Calculated properties

| formula | symmetry | case | theory | remark | result |
|---|---|---|---|---|---|
| O₈SiSnZn₄ | I4̄ | in the Zn₄GeSiO₈ lattice | r2SCAN | doubtful | hole effective mass (harmonic mean over directions) 4.319 m_e |
| spinel silicon nitride | - | -0.8% (110) biaxial strain | PBEsol | doubtful | hole effective mass (harmonic mean over directions) 0.776 m_e |
| GaAlPSb | I212121 | +3.6% shear strain between [100] and [001] | PBE | - | hole effective mass (harmonic mean over directions) 0.150 m_e; strain energy Es 4.608 meV atom⁻¹; shear stress 1.626 GPa |
| magnesium cadmium tin oxide (Mg₂CdSnO₄) | P4mm | - | rev-vdW-DF2 | doubtful | hole effective mass (harmonic mean over directions) 1.283 m_e |